DFT results

Crystal; Symmetry; Functional; Remark; Magnetic moment per atom [μ_B/atom]
AgI2K5O2; Pbam; DFT-r2SCAN; -; 0.0
vanadium diiodide; Pbcn; r2SCAN+rVV10; -; 1.0
Na2Gd2HgO5; P21/m; DFT-r2SCAN; -; 0.0
Tm2CoPa4O14; C2/m; r2SCAN+U; 4f moments left out; 0.0
Cs3NaO18Pb8; P6_3/mmc; r2SCAN+rVV10; -; 0.0
LiRhTe2; P-3m1; r2SCAN+rVV10; -; 0.0
AlLaMg; Imma; DFT-r2SCAN; -; 0.0
RbBaVSe4; P21/m; DFT-PBE; -; 0.0